1. gaseous PdH(hfac)⁻, doublet, anion of: (hexafluoroacetylacetonato)hydridopalladium: ωB97X-D3(BJ) Pd-H distance (center to ligand) 1.594 Å, shortest Pd-O distance (center to ligand) 2.216 Å, longest Pd-O distance (center to ligand) 2.399 Å, smallest H-Pd-O angle 105 degrees, largest H-Pd-O angle 174 degrees, O-Pd-O angle 82 degrees